DFT results

Within Boltzmann transport at a constant relaxation time (r²SCAN's bands fitted to HSE06's, with spin-orbit coupling), CaGeTe2 in Pm is found to have a transport effective mass of holes for p = 10²⁰ cm⁻³ at 600 K of 0.33 m0, a thermopower at 600 K for hole doping of 10²⁰ cm⁻³ within the constant scattering time approximation of 162 μV K⁻¹, a best-to-worst-axis S²σ ratio at 600 K, at the electron concentration that maximises the best-axis S²σ of 2.3, a thermoelectric power factor (PF) anisotropy ratio, best/worst axis, with hole doping optimised for the best axis (T = 600 K) of 23.9, a Nv*K* for electrons (n = 10²⁰ cm⁻³, T = 600 K) of 3.4 and a p-type Fermi surface complexity factor Nv*K* at 10²⁰ cm⁻³ and 600 K of 3.3.